With DFT (r2SCAN), we obtain for rock-salt cadmium(II) sulfide (space group Fm-3m, cubic) ((001) in-plane biaxial strain of +4.5%) a lowest optical phonon at the zone centre (negative if imaginary) of -39.45 cm⁻¹. With PET-MAD-S 1.6 (machine-learned potential), we obtain for CsCl-type MgSc (ε_[110] = -1%, uniaxial) a lowest optical phonon at the zone centre (negative if imaginary) of 273.0 cm⁻¹.